formula  symmetry  system  method  remark  Hf-177 isotropic HFCC [MHz]  dipolar ¹⁷⁷Hf hyperfine coupling constant T (A∥ = a_iso + 2T) [MHz]
monoclinic HfO2  P21/c  Rh on Hf's site, charge 0, spin 1/2, about C1 symmetry, nucleus: Hf with 7 O at 2.04 to 2.22 Å, 3.17 Å from the atom with the most spin  r2SCAN on HSE06 geometries  hardly checked against measurements for such a metal; the isotropic part lacks core polarization  13.6  1.01